Calculated properties

As2 Ba1 Cu4 (Cmmm, orthorhombic), at 20 GPa by GGA-PBEsol (remark: without LO-TO splitting) → highest phonon wavenumber at q = 0 (without LO–TO splitting) 313 cm⁻¹
Al3 As1 N1 P1 (P3m1, trigonal), under uniaxial strain of +2% in the [11̄00] direction, other dimensions fixed by GGA-PBEsol (remark: without LO-TO splitting) → highest phonon wavenumber at q = 0 (without LO–TO splitting) 677 cm⁻¹
PdPt7Ge2 (Cm) by SevenNet-0 (machine-learned potential) → ΔHf -0.2 eV/atom
Al3 Nb1 Ti2 (Cmmm, orthorhombic) by PET-MAD-S 1.6 (machine-learned potential) → ΔHf -0.4 eV/atom
Hf1 P2 Zr3 (I4mm, tetragonal) by GGA-PBEsol → elastic constant C33 300.5 GPa, elastic constant C44 67.71 GPa, orientationally averaged unscreened plasma frequency 4.301 eV, Drude ħω_p (ab-plane component) 4.714 eV, intraband plasma frequency ωp (E ∥ c) 3.321 eV, direction-averaged resistivity scaling figure of merit (ρ0λ) 13.67 10⁻¹⁶ Ω m²
C1 Mo2 N1 Ta2 (P3̄m1, trigonal) by PET-MAD-S 1.6 (machine-learned potential) → lowest Γ-point phonon frequency excluding acoustic modes (imaginary reported as negative) 40.76 cm⁻¹
C2 Si1 Ti2 W1 (P6₃/mmc, hexagonal) by GGA-PBEsol → elastic constant C33 347.7 GPa, elastic constant C44 181.6 GPa, ν_VRH 0.241, longitudinal sound speed in the polycrystalline material 7.235 km s⁻¹, transverse wave speed cT in a polycrystalline solid 4.228 km s⁻¹, Debye temperature ΘD from the average sound velocity 613.8 K
Cu3 Hf1 Mn1 Zn1 (R3m, rhombohedral) by MACE-MPA-0 (machine-learned potential) (remark: not the ground state; doubtful: the cell and its end members may not have kept one structure) → mixing energy relative to HfCu₄Zn and HfMn₄Zn in the F4̄3m structure 77.33 meV per atom